Computed values

| Compound | Symmetry | Functional | Net moment with spins free to turn [μB per formula unit] |
|---|---|---|---|
| F4 Mn1 Pd1 | R-3, #148 | r2SCAN+U+rVV10, by a search for non-collinear orders | 2.33 |
| Cu2 Fe1 O7 Rh3 | P-1, #2 | r2SCAN+U, by a search for non-collinear orders | 0.00 |
| Cu3 Ga1 O12 Tc3 Y1 | R-3, #148 | r2SCAN+U, by a search for non-collinear orders | 2.68 |
| Fe2O3 | P-6m2 | r2SCAN+U, by a search for non-collinear orders | 0.00 |
| Mn2 O6 Sc1 Y1 | P31m, #157 | r2SCAN, by a search for non-collinear orders | 0.00 |
| O3 W1 Zn1 | Fddd, #70 | r2SCAN+U, by a search for non-collinear orders | 0.00 |
| Fe2 O6 W1 | Cmc2_1, #36 | r2SCAN+U, by a search for non-collinear orders | 0.00 |
| Ca2 Cu4 Fe1 Li1 O8 | P-4m2, #115 | r2SCAN+U, by a search for non-collinear orders | 0.00 |
| Cu2 Mn1 Na1 O12 Tc4 | Immm, #71 | r2SCAN+U+rVV10, by a search for non-collinear orders | 3.54 |
| Bi2 Mn1 Te4 | R-3m, #166 | r2SCAN+rVV10, by a search for non-collinear orders | 0.00 |
| As1 Ba3 Fe3 O10 | P2_13, #198 | r2SCAN+U, by a search for non-collinear orders | 0.00 |
| Co2 Mn1 O4 Zn1 | I-42m, #121 | r2SCAN+U, by a search for non-collinear orders | 1.00 |